Simulation summary

When CsTa6Te12 (P-1) is calculated with r2SCAN+rVV10, the energy of formation is -0.48 eV per atom. When AuPaO4 (I4/mcm) is calculated with r²SCAN, the energy of formation is -2.27 eV per atom.